1. an O vacancy with added 2 H near the interface of amorphous Al2O3 on bixbyite In2O3(001), 0.0 Å into the bixbyite In2O3 from interface 1: hybrid DFT (HSE06) (remark: one site in one model; a metastable level; the passivant doesn't stay bonded at the defect; a nearby site is lower; a lower state of another sort isn't counted; its depth differs with its charge; this method missed its lab check) transition level above valence band of bixbyite In2O3 (+4/+3) 2.36 eV